Calculated properties

When LaSbOSe2 [P4/nmm] is calculated with MACE-MPA-0 (machine-learned potential), the V/N is 24.3 Å^3/atom. When As substituting for Si (As_{Si}) in Mo6AlSi [Pm-3] (substituted fraction x = 1/4) is calculated with PBEsol (remark: doubtful: it includes the strain energy of another functional's geometry), the substitutional energy is 0.92 eV.